First-principles data

| Compound | Space group | Case | Functional | Result | observed |
|---|---|---|---|---|---|
| (0001) GaCo2Ge2 surface | P-3m1, trigonal | spin polarization neglected | DFT (PBEsol) | vacuum work function 4.74 eV | - |
| AlO2H | P6_3mc, hexagonal | - | r2SCAN+rVV10 | D_calc 3.19 g cm⁻³; energy above the convex hull of competing phases 29 meV atom⁻¹; cohesive energy 5.47 eV atom⁻¹ | AlO2H (phase not stated): density = 3.03 g/cm³ |
| AlNaS2 | R-3m, rhombohedral | - | r2SCAN+rVV10 | atomic volume 17.7 Å³ per atom | - |
| (115) AlTi2GeSi2 surface | Amm2, orthorhombic | - | r2SCAN meta-GGA | E_surf 1.65 J/m^2 | - |
| Al4La | I4/mmm, tetragonal | - | r2SCAN meta-GGA | D_calc 3.86 g cm⁻³; energy above the convex hull of competing phases 5 meV atom⁻¹; cohesive energy 4.04 eV atom⁻¹; electronic DOS g(EF) 0.50 per eV per atom | density = 4.08 g/cm³ (tetragonal, X-ray density) |
| ZrSc2MgTe6 | P-31m, trigonal | - | r2SCAN+rVV10 | bulk elastic modulus 34 GPa | - |
| Ag15CuCd8Ge8Se32 | P-4 | - | HSEsol | net magnetic moment μ 0.00 μB per atom | - |
| SnB3O6 | P2, monoclinic | - | r2SCAN meta-GGA | D_calc 3.40 g cm⁻³; energy above the convex hull of competing phases 89 meV atom⁻¹; cohesive energy 6.13 eV atom⁻¹ | - |
| CaTa2O6 | Pmc21 | - | r2SCAN meta-GGA | calculated band gap Eg 3.52 eV | CaTa2O6 (phase not stated): band gap = 4.0 eV |
| Ti2SiB2 | Cmmm, orthorhombic | - | r2SCAN meta-GGA | atomic volume 11.4 Å³ per atom | - |
| Al4Pt4Ba | P4/nmm, tetragonal | - | r2SCAN meta-GGA | calculated band gap Eg 0.00 eV | - |
| (102) MnSi2 surface | I4/mmm, tetragonal | - | r2SCAN meta-GGA | vacuum work function 4.79 eV | - |
| Bi2Pt9Tm | P-3m1, trigonal | - | r2SCAN meta-GGA | D_calc 18.68 g cm⁻³; energy above the convex hull of competing phases 109 meV atom⁻¹; electronic DOS g(EF) 0.50 per eV per atom | - |
| Cd2Pb3Bi | I41/amd | (105) surface | r2SCAN meta-GGA | vacuum work function 3.89 eV | - |
| Sc2W3O12 | Ia-3d | - | r2SCAN meta-GGA | flatness of the equilibrium crystal habit 1; elongation ratio of the Wulff shape 1; equilibrium morphology sphericity 0.93 | - |
| (11-1) Cu2K4Te2S surface | C2/c, monoclinic | - | r2SCAN meta-GGA | E_vac − E_VBM 3.55 eV | - |